First-principles data

[r2SCAN on r2SCAN+rVV10 geometries] hydroxylated (0001) slab of hexagonal La2O3 (OH coverage: 10.0 nm⁻²), surface O atom (bonded to 2 La, and to Zr of the adsorbate; 0.2 Å below the adsorbate-free surface's top heavy atom) beside the adsorbed product of the step O-H* + Zr(NEtMe)4 → O-Zr(NEtMe)3* + HNEtMe, adsorbate coverage of 0.83 per nm² (remark: one of several forms of this termination; the surface is metastable, as it has a lower form; the product may have lower forms; a little less sure, as it converged slowly): Bader charge of O (with the core hole, counting its charge) = -0.80 e